We ran r2SCAN-D4//ωB97X-D3(BJ) on the gas-phase dissociative ionization e⁻ + Zr(OEt)4 → Zr(OEt)3 + OEt⁺ (rearranged) + 2 e⁻ (remark: not checked against measurements) and found that its 0 K thermochemical limit for the reaction is 11.02 eV.